DFT results

formula & symmetry & system & functional & result \\
\hline
monoclinic HNaO & - & (010) surface, film thickness 10.1 Å & DFT-r2SCAN & valence band maximum below the vacuum level 4.42 eV \\
yttrium aluminum oxide YAlO$_{3}$ & Imma, No. 74 & neutral yttrium vacancy defect, 40-atom simulation cell & DFT-PBEsol & total magnetization of the cell 3 μB; maximum site-projected spin moment 0.446 μB \\
Mo-Re compound Mo$_{3}$Re & P4/mmm, No. 123 & - & DFT (LDA) & compression modulus 324 GPa \\
t-HfO$_{2}$ & - & (100) surface, film thickness 8.9 Å & DFT-PBEsol & average nearest-neighbor distance 2.051 Å; film thickness (nucleus to nucleus) 7.269 Å; shortest interatomic distance 2.005 Å \\